Calculated properties

Task: estimate the DFT (LDA) result for In substituting for Sn in TlSnCl3 (space group P-1) (1 in 6).
Answer: total spin magnetic moment of the cell 0.998 μB and maximum spin magnetic moment on a single atom 0.329 μB

Q: What does r2SCAN+D3(BJ) give for the (110) facet of Ra$_{2}$LuMoO$_{6}$ (space group Fm$\bar{3}$m) (slab thickness = 11.8 Å)?
A: The WF is 2.82 eV.

Q: What does DFT-HSE06 give for a neutral antimony antisite on the platinum site in PtSiSb (space group Pbca) (24-atom supercell, referenced to the pure elements) (remark: doubtful: it includes the strain energy of another functional's geometry)?
A: The formation energy E$_{f}$ is 4.51 eV.

Task: estimate the DFT-PBEsol result for antimony-site arsenic (site 1 of 2) in Ca$_{8}$Sb$_{5}$Te (space group I$\bar{4}$) (site fraction 1/10).
Answer: substitutional energy -0.19 eV

Q: What does DFT-r2SCAN give for the (100) surface of Pb5Se2Te3 (space group I4/mmm) (4.5 Å film)?
A: The CBM depth below vacuum is 3.38 eV.

Q: What does r2SCAN+D3(BJ) give for a sheet of HfTaV$_{2}$S$_{8}$ (space group P2/m) (1L)?
A: The ΔE$_{f}$ is -1.23 eV/atom.

Task: estimate the MS-PBEl result for the (100) facet of HfSeTe (space group F$\bar{4}$3m) (slab thickness = 9.7 Å) (remark: doubtful: it includes the strain energy of another functional's geometry).
Answer: specific surface energy 0.60 J m-2

Q: What does DFT-r2SCAN give for the (010) surface of La2Mo2C3 (space group C2/m) (6.9 Å film)?
A: The density of states N(E) averaged over approximately E$_{F}$ ± 0.2 eV is 0.622 states/eV per atom.

Task: estimate the vdW-DF2 result for silicon-site zinc (site 2 of 3) in La$_{2}$TiIr$_{3}$Si$_{4}$ (space group C222) (site fraction 1/12).
Answer: density of states N(E) averaged over approximately E$_{F}$ ± 0.4 eV 0.723 states/eV per atom

Q: What does HSE12s give for a sheet of PuOI (space group P4/nmm) (2 layers thick)?
A: The maximum spin magnetic moment on a single atom is 4.966 μB.

Q: What does DFT-r2SCAN give for neutral interstitial phosphorus in InGa$_{6}$P$_{7}$ (space group Imm2) (28-atom simulation cell)?
A: The maximum host-atom displacement is 1.168 Å.

Q: What does vdW-DF2 give for Ru substituting for Mo in La2MoO6 (space group I41/acd) (1 in 4) (remark: doubtful: it includes the strain energy of another functional's geometry)?
A: The substitutional energy is 5.56 eV.

Task: estimate the N12-SX result for the (100) facet of Cu$_{2}$GaAsSe$_{4}$ (space group I$\bar{4}$2m) (slab thickness = 5.7 Å).
Answer: calculated band gap 0.53 eV

Q: What does DFT-HSE06 give for Ca$_{4}$AuSnN$_{2}$ (space group Amm2) (remark: doubtful: it includes the strain energy of another functional's geometry)?
A: The ΔE$_{f}$ is -0.72 eV/atom.

Q: What does LAK give for a neutral selenium vacancy defect (site 4 of 6) in ordered Mg$_{0.375}$Cd$_{0.625}$Se (space group Pm) (32-atom supercell, referenced to the pure elements) (remark: doubtful: it includes the strain energy of another functional's geometry)?
A: The formation energy E$_{f}$ is 3.27 eV.

Q: What does DFT-r2SCAN give for NiAsS (nickel sulfarsenide) (space group Pca2$_{1}$)?
A: The density of states N(E) averaged over approximately E$_{F}$ ± 0.4 eV is 0.537 states/eV per atom.